Computed values

We ran HSE06 on monoclinic Ag1 Cu1 O3 Sb1 [Pc, no. 7] (remark: doubtful) and found that its orientationally averaged effective hole mass (harmonic average) is 4.297 m0.
We ran r²SCAN on rhombohedral Cd5 Hg2 S7 [R3m, no. 160] and found that its computed band gap E$_g$ is 0.76 eV.
When trigonal O1 Ti6 [P$\bar{3}$1m, no. 162] is calculated with PBEsol, the D(E) averaged from about 0.2 eV below to about 0.2 eV above E$_F$ is 0.753 states/eV per atom.
When TiSnSSe3 [Cm] (+2% biaxial strain in the (100) plane) is calculated with r2SCAN-L, the D(E) averaged from about 0.2 eV below to about 0.2 eV above E$_F$ is 0.262 states/eV per atom.
When HfAu2 [I4/mmm] (at 3 GPa) is calculated with WC, the D(E) averaged from about 0.2 eV below to about 0.2 eV above E$_F$ is 0.484 states/eV per atom and the average electron speed at the Fermi level is 2.969 10⁵ m/s.
When tetragonal Bi2 S2 Te1 [I4/mmm, no. 139] is calculated with PBEsol (remark: without LO-TO splitting), the top zone-centre optical mode is 287 cm-1.
We ran BEEF-vdW on orthorhombic Al1 Ga1 Se3 [Cmc2$_1$, no. 36] (uniaxially strained by +2% along [001]) (remark: doubtful: it relaxed to a cell whose proportions differ from the given one's by over 8%) and found that its conduction-band effective mass is 0.20 m0.
We ran rVV10 on hexagonal Co3 W1 [P$\bar{6}$m2, no. 187] and found that its magnetization M is 0.98 μB per atom.
When hexagonal Mo3 Se8 V1 [P$\bar{6}$m2, no. 187] is calculated with r2SCAN+D3(BJ), the largest on-site spin moment is 1.104 μB.
When MgCa [Pm-3m] is calculated with HSE12+SOC, the B$_0$ is 26 GPa.
We ran r2SCAN+rVV10 on Ba2UZnO6 [Fm-3m] (+4.5% biaxial strain in the (001) plane, other dimensions held) and found that its computed min. direct gap is 1.947 eV.
We ran HSE06 on BaSrMnZn2As2O2 [I4mm] (+1% biaxial strain in the (001) plane, other dimensions held) and found that its magnetization M is 0.55 μB per atom.
We ran r²SCAN on tetragonal Ga1 Mn1 Sc2 [P4/mmm, no. 123] and found that its B$_0$ is 74 GPa.
When Pd6InSb [P4/mmm] is calculated with PET-OMAD-S (machine-learned potential), the B$_0$ is 166 GPa.
We ran PBEsol on tetragonal Ga2 Mg1 Mn1 Ru4 [P4/mmm, no. 123] (pressurized to 7.5 GPa) and found that its magnetization M is 0.25 μB per atom.
We ran PET-OMat-S (machine-learned potential) on orthorhombic Co5 Cu2 [Immm, no. 71] and found that its B$_0$ is 178 GPa.
When CdZnTe2 [P-4m2] (+3% uniaxial strain along [110]) is calculated with r²SCAN, the computed band gap E$_g$ is 1.26 eV.
When KAg3ZrSe2S2 [Cmm2] (+1% biaxial strain in the (001) plane) is calculated with HSE06, the computed min. direct gap is 2.936 eV, the orientationally averaged effective hole mass (harmonic average) is 0.801 m0, the energy relative to the unstrained structure is 0.904 meV atom⁻¹ and the mean biaxial stress (tension positive) is 0.539 GPa.
When orthorhombic Fe1 Ni4 Pd2 Pt1 [Pmmm, no. 47] is calculated with PBEsol, the softest optical mode frequency at q = 0 (negative if unstable) is 102.8 cm-1.
When rhombohedral Ge5 Se6 [R$\bar{3}$m, no. 166] is calculated with MACE-MPA-0 (machine-learned potential) (remark: doubtful: it includes the strain energy of another functional's geometry), the ΔE$_f$ is -0.22 eV atom⁻¹.
We ran r²SCAN on orthorhombic Cu2 In4 Lu1 Y1 [Amm2, no. 38] and found that its ΔE$_f$ is -0.41 eV atom⁻¹.
We ran r²SCAN on rhombohedral C2 La1 Zr1 [R$\bar{3}$m, no. 166] and found that its D(E) averaged from about 0.2 eV below to about 0.2 eV above E$_F$ is 0.613 states/eV per atom and its average electron speed at the Fermi level is 4.390 10⁵ m/s.
When cubic Bi4 La3 Pt3 [I$\bar{4}$3d, no. 220] is calculated with PBEsol, the average volume per atom is 25.8 Å3/atom.
We ran SOGGA11 on Ca5Bi2O2 [P4/mmm] (+3.6% biaxial strain in the (001) plane) and found that its median of the optical transition energies is 3.731 eV, its energy relative to the unstrained structure is 17.40 meV atom⁻¹ and its mean biaxial stress (tension positive) is 3.104 GPa.